crystal  system  functional  remark  O K-edge onset energy (σ = 0.25 Mb) [eV]  O K-edge absorption centroid position in the 528–548 eV window [eV]  oxygen K-edge absorption peak energy (1st of 3 peaks) [eV]  O K-edge XAS peak position (peak 2 of 3) [eV]  O K-edge XANES peak position (peak 3 of 3) [eV]
amorphous InGaZnO4 of low density (4.75 g/cm³)  O atom (neighbours Ga at 1.81 Å (which has 4 O), In at 2.09 Å (5 O), Zn at 2.18 Å (5 O), In at 2.41 Å (5 O)), defect-free, quenched sample 8, 1 eV broadening, energy scale calibrated to ZnO's measured peak  r²SCAN with half a core hole  such values missed their lab check; a learned potential made the glass  531.89  538.80  534.8  538.4  540.3